Simulation summary

Calculations on β-HfNBr (space group R-3m) with DD-r²SCANH with spin-orbit coupling yield an excess of the least direct gap over the band gap by DD-r2SCANH of 0.73 eV.